Simulation summary

α-cristobalite SiO2(101) with 4.9 single silanols per nm², band of the Hf-C stretch of CH3 bonded to Hf (mixed with the torsion of OH bonded to Si; one mode per cell) at the reacting site after the step O-H* + Hf(MeCp)2Me(OMe) → O-Hf(MeCp)2Me* + MeOH, 1.6 nm² cell / PBEsol (remark: such values missed their lab check in r2SCAN+rVV10; the product may have lower forms) / band position (harmonic approximation): 462 cm⁻¹